transition-state theory on optB88-vdW//r²SCAN+rVV10 predicts that the reaction WCl5 → WCl4* + Cl* at a full inhibitor layer of (dimethylamino)trimethylsilane (bound by SiMe3(NMe2) → SiC5H14N* + ½ H2; 2.0 per nm²), less one molecule per cell, on clean tungsten (110) surface (1.48 nm² cell, gas at 10 Pa) (remark: not checked against measurements; from a constrained structure, not a true saddle; other bonds change too; with estimated vibrations) has a common logarithm of the rate coefficient for the reverse process (per second) at 400 °C of 7.8.

transition-state theory on optB88-vdW//r²SCAN+rVV10 gives the reaction C7H5O2* + H* → PhCOOH at a full inhibitor layer of benzoic acid (bound by PhCOOH + NH2* → C7H5O2* + NH3; 4.3 per nm²) on a-Si₃N₄ with 4.3 NH₂/nm² and 4.3 NH/nm² (1.16 nm² cell) (remark: r2SCAN+rVV10 missed its lab check on layers' densities and losses; its edge-sharing tetrahedra may be unusually reactive; one patch of a glass that a learned potential made; other bonds change too; the saddle may be that of another motion; the slab has a lower form) a common logarithm of the rate coefficient for the reverse process (per second) at 250 °C of 12.1.

transition-state theory on optB88-vdW//r²SCAN+rVV10 gives the reaction RuO4 → RuO3* + O* on Mo(110), with half a layer of O in threefold hollows (2×1) (1.12 nm² cell, gas at 10 Pa) (remark: r2SCAN+rVV10 missed its lab check on sticking probabilities; a higher saddle may lie on the way; other bonds change too) a common logarithm of the rate coefficient for the reverse process (per second) at 250 °C of 12.0.

transition-state theory on optB88-vdW//r²SCAN+rVV10 gives the reaction Ru(EtCp)2 → C14H17Ru* + H* (by C-H scission; Ru(EtCp)2 = bis(ethylcyclopentadienyl)ruthenium) on clean ruthenium (0001) surface (1.01 nm² cell, gas at 10 Pa) (remark: r2SCAN+rVV10 missed its lab check on sticking probabilities; a higher saddle may lie on the way; crowded by its periodic images) a common logarithm of the rate coefficient for the reverse process (per second) at 250 °C of 7.9 and a base-10 logarithm of the reactive sticking coefficient, 250 °C of 0.0.

transition-state theory on optB88-vdW//r²SCAN+rVV10 predicts that the reaction Hf(OiPr)4 → Hf(OiPr)3* + OiPr* (Hf(OiPr)4 = tetraisopropoxohafnium) at a full inhibitor layer of acetylacetone (enol) (bound by Hacac → C5H7O2* + ½ H2; 2.7 per nm²) on clean copper (111) surface (1.48 nm² cell, gas at 10 Pa) (remark: not checked against measurements; a product has no bond to the surface, and might desorb; an unconfirmed saddle; includes a rearrangement of the surface; the inhibitors move aside, over an unknown barrier; with estimated vibrations) has a common logarithm of the rate coefficient for the reverse process (per second) at 250 °C of 1.2.

transition-state theory on r²SCAN+rVV10 gives the reaction Mo(C6H6)2 → C12H11Mo* + H* (by C-H scission, on the surface's metal atoms) on bare TiN(100) (1.16 nm² cell, gas at 10 Pa) (remark: this method missed its lab check on sticking probabilities; a structure isn't fully relaxed) a common logarithm of the rate coefficient for the reverse process (per second) at 250 °C of -14.1 and a base-10 logarithm of the reactive sticking coefficient, 250 °C of -6.5.

transition-state theory on rev-vdW-DF2//r²SCAN+rVV10 predicts that the reaction O-H* + HfCl4 → O-HfCl3* + HCl on amorphous RuO₂ film on Ru(0001) bearing 3.8 OH/nm² (model of the native oxide on Ru) (1.57 nm² cell, gas at 10 Pa) (remark: this method missed its lab check on sticking probabilities; a structure isn't fully relaxed; its electronic state is in doubt; one patch of a glass that a learned potential made; with estimated vibrations) has a common logarithm of the rate coefficient for the reverse process (per second) at 250 °C of 12.7 and a base-10 logarithm of the reactive sticking coefficient, 250 °C of -0.3.

transition-state theory on ωB97M-V//r²SCAN+rVV10 predicts that the reaction O-H* + WCl5 → O-WCl4* + HCl on amorphous HfO₂ with 6.7 OH per 100 Å² of surface (1.19 nm² cell, gas at 10 Pa) (remark: r2SCAN+rVV10 missed its lab check on sticking probabilities; a higher saddle may lie on the way; one patch of a glass that a learned potential made; other bonds change too; the saddle may be that of another motion; with estimated vibrations) has a common logarithm of the rate coefficient for the reverse process (per second) at 250 °C of 12.5 and a base-10 logarithm of the reactive sticking coefficient, 250 °C of 0.0.